| Crystal | Space group | System | Functional | Remark | Result |
|---|---|---|---|---|---|
| triclinic Zr2Ni2P3 | #2 | - | HSE | - | density of states N(E) averaged over approximately EF ± 0.4 eV 0.292 states/eV per atom |
| monoclinic CoAl2Si2 | #12 | (010) face, 5.5 Å film | HSE | - | workfunction 4.83 eV |
| monoclinic AlGa3N3P | #6 | - | mBJ | - | effective mass of electrons 0.22 m0 |
| SrCa5Zn4 | P4/mmm | (110) surface, 7.8 Å film | r²SCAN | - | surface formation energy 0.62 J/m² |
| W2S3Te | P2/m | sheet, 1 layer | rVV10 | doubtful | E_vac − E_VBM 4.97 eV |
| tetragonal Zr5Zn4Ga | #123 | (110) face, 8.7 Å film | r²SCAN | - | workfunction 3.88 eV |
| orthorhombic TaPt2Ni | #22 | - | MACE-MPA-0 (machine-learned potential) | - | volume 14.9 Å3/atom |
| Sn2S3Se | P3m1 | Al substituting for Sn (next to 6 S), 1 in 8 | rev-vdW-DF2 | - | substitution energy E_sub -0.68 eV |
| tetragonal Ca2MgRh2 | #127 | - | SevenNet-0 (machine-learned potential) | - | frequency of the lowest Γ-point optical mode (negative values denote imaginary frequencies) 37.22 1/cm |
| tetragonal CaNi4Si6 | #121 | (001) face, 8.4 Å film | r2SCAN+rVV10 | - | surface formation energy 1.33 J/m² |
| ScHfZr6 | Amm2 | Ti substituting for Hf, 1 in 4 | r2SCAN+D3(BJ)-ATM | - | substitution energy E_sub 0.23 eV |
| rhombohedral ordered Ca2NCl0.5I0.5 | #166 | (11-20) face, 9.2 Å film | r²SCAN | - | EA 1.83 eV |
| tetragonal Hf2AlGe4 | #115 | Nb_Hf defect, 1 in 8 | r2SCAN+SOC | - | density of states N(E) averaged over approximately EF ± 0.4 eV 0.245 states/eV per atom |
| hexagonal Mn4AuC2As | #187 | (11-20) face, 7.4 Å film | HSE | - | density of states N(E) averaged over approximately EF ± 0.2 eV 0.281 states/eV per atom; spin polarisation in the vicinity of the Fermi level 2.27 %; largest on-site spin moment 3.762 μ_B |
| tetragonal Pu4S3OF4 | #121 | - | GGA-PBEsol | doubtful | density of states N(E) averaged over approximately EF ± 0.4 eV 1.698 states/eV per atom; spin polarisation in the vicinity of the Fermi level 100 % |
| Mo4S2SeTe5 | P3m1 | neutral Mo vacancy (site 1 of 4), 36-atom cell | r2SCAN+rVV10 | - | mean outward relaxation of the nearest neighbours around the defect 0.041 Å; maximum host-atom displacement 0.224 Å |
| Mg3IrAu2 | P4/mmm | Zn substituting for Mg (next to 4 Au, 4 Ir and 6 Mg), 1 in 12 | r²SCAN | - | unit-cell edge length a 3.154 Å; c lattice constant 9.877 Å; doped-site bond distance d_avg, averaged over the 14 nearest neighbours 2.908 Å; volumetric strain based on volume per atom -0.852 % |
| orthorhombic YAlC | #63 | (110) face, 13.0 Å film | rMS-RPBEl | - | workfunction 2.98 eV |
| orthorhombic TiMoSi | #62 | (001) face, 16.1 Å film | HSE | - | density of states N(E) averaged over approximately EF ± 0.2 eV 0.466 states/eV per atom |
| hexagonal Y2Fe3Al | #194 | - | r2SCAN+rVV10 | - | formation energy from the elements -0.09 eV/atom |
| hexagonal Ti3C2Si | #194 | - | GGA-PBEsol | - | density of states N(E) averaged over approximately EF ± 0.4 eV 0.297 states/eV per atom |
| Zr2BN | Cmcm | - | HSE12s | - | calculated Eg 0.00 eV |
| trigonal Mg4Rh2Ag3 | #164 | - | GGA-PBEsol | - | formation energy from the elements -0.28 eV/atom |
| tetragonal MgY3Ag4 | #123 | Cu_Ag defect, 1 in 16 | LDA | doubtful: it includes the strain energy of another functional's geometry | substitution energy E_sub 0.38 eV |
| SnSi5C6 | Pmm2 | neutral C vacancy (site 1 of 4), 72-atom cell | DD-PBE0 | - | calculated width of the largest electronic gap close to EF 0.927 eV; largest on-site spin moment 0.037 μ_B |
| rhombohedral Pd2Te3 | #166 | (11-20) face, 4.0 Å film | HSE | - | workfunction 5.16 eV |
| hexagonal Mg15Mn | #187 | - | GGA-PBEsol | - | unit-cell edge length a 6.299 Å; c lattice constant 10.09 Å |
| orthorhombic BeSiN2 | Pna21 | - | LDA | - | calculated width of the largest electronic gap close to EF 4.990 eV; calculated HOMO-LUMO energy gap ΔEHL 4.990 eV |
| tetragonal Y3Cu | #123 | (110) face, 12.2 Å film | LDA (VWN) | - | density of states N(E) averaged over approximately EF ± 0.2 eV 1.600 states/eV per atom |
| tetragonal ordered CaSe0.8Te0.2 | #87 | - | PET-MAD-S 1.6 (machine-learned potential) | - | modulus of rigidity (Hill average) 32.95 GPa; Young's modulus E in the Hill approximation 80.53 GPa; elastic constant C11 100.6 GPa; elastic constant C12 25.55 GPa; elastic constant C13 19.16 GPa; elastic constant C33 105.6 GPa |
| In4SbTe3 | I4/mmm | Br substituting for Te (site 2 of 2), 1 in 12 | GGA-PBEsol | - | density of states N(E) averaged over approximately EF ± 0.4 eV 0.358 states/eV per atom |
| tetragonal In3S4 | #141 | vanadium incorporated on the indium sublattice (6-fold site), 1 in 12 | HSE | - | largest on-site spin moment 2.415 μ_B |